First-principles data

Formula  Space group  System  Functional  Result
Sr$_{2}$PtAuIn$_{12}$  I4/mmm, No. 139  -  HSE03  calculated electronic band gap 0.0 eV
TaV$_{2}$Nb$_{2}$Si$_{10}$  I4/mmm, No. 139  5 GPa  OFR2  electronic DOS in a window of about ±0.4 eV centered on the Fermi energy 0.363 states/eV per atom